Calculated properties

LAK on r2SCAN geometries predicts that an O atom (bonded to 4 In; 3.41 Å from the defect) at an O vacancy (charge +2; the missing O was bonded to 4 In; nearest metals In at 2.2 Å, In at 2.4 Å, In at 2.5 Å, In at 2.5 Å and In at 3.0 Å) in amorphous In-Ga-Zn oxide (In:Ga:Zn = 3:2:1) (remark: such values missed their lab check; a learned potential made the glass; the sign means little, as η is near 1) has a C_Q (e²qQ/h) of ¹⁷O of -1.80 MHz.

DFT-r2SCAN predicts that an O atom (bonded to 3 In and 1 Ga; 2.62 Å from the defect) at an O vacancy holding two H (charge +2; as one H on metal and a hydroxyl; the missing O was bonded to 3 In and 1 Ga; nearest metals In at 2.1 Å, Ga at 2.2 Å, In at 2.2 Å, In at 2.5 Å and In at 3.4 Å) in amorphous In-Ga oxide (In:Ga = 3:1) (remark: such values missed their lab check; a learned potential made the glass) has a C_Q (e²qQ/h) of ¹⁷O of -2.35 MHz and an EFG asymmetry parameter η of 0.60.